First-principles data

wurtzite gallium mononitride, Li_Ga-O_N pair, charge +1, spin 1, about C1 symmetry, nucleus: Li with 1 O at 1.91 Å and 3 N at 1.94 to 2.31 Å, part of the defect, 2.23 Å from the atom with the most spin / r2SCAN on HSE06 geometries / ⁷Li isotropic hyperfine coupling constant -6.86 MHz / anisotropic ⁷Li hyperfine constant b (A∥ = a + 2b) -1.17 MHz / quadrupole coupling constant χ(⁷Li) 0.27 MHz / atomic spin population (Voronoi partitioning) 0.051 electrons
w-aluminium nitride, Li_Al-Y_Al pair, charge -1, spin 1/2, about Cs symmetry, nucleus: Li with 4 N at 1.95 to 2.18 Å, part of the defect, 2.18 Å from the atom with the most spin / r2SCAN on HSE06 geometries / ⁷Li isotropic hyperfine coupling constant -5.60 MHz / anisotropic ⁷Li hyperfine constant b (A∥ = a + 2b) 2.13 MHz / quadrupole coupling constant χ(⁷Li) -0.31 MHz / atomic spin population (Voronoi partitioning) 0.011 electrons